First-principles data

At the perturbation theory (r2SCAN) level, In2 S2 Se1 in I41md shows an electronic dielectric constant supplied to AMSET of 4.8.

According to perturbation theory (r2SCAN), Ag1 Te2 Y1 in P-421m (temperature: 600, bands: hse06, carriers: holes, doping: 19) has an electronic dielectric constant supplied to AMSET of 9.7.

According to perturbation theory (r2SCAN+U), Cl5 Cu1 Te1 in C2 (temperature: 300, bands: hse06, carriers: electrons, doping: 19) has an electronic dielectric constant supplied to AMSET of 5.0.

According to perturbation theory (r2SCAN), Be1 Cd4 Te5 in I-4 has an electronic dielectric constant supplied to AMSET of 7.5.